amorphous InGaZnO$_4$ with a low mass density of 5.53 g cm⁻³, In atom (neighbours O at 2.07, 2.07, 2.11, 2.28, 2.39 and 2.48 Å; nearest metal Zn at 3.10 Å), quenched sample no. 8, free of defects
functional: LAK ΔSCF on r2SCAN geometries
remark: not checked against measurements; a learned potential made the glass
indium 3d core-level binding energy minus its mean value in the film without defects: -0.16 eV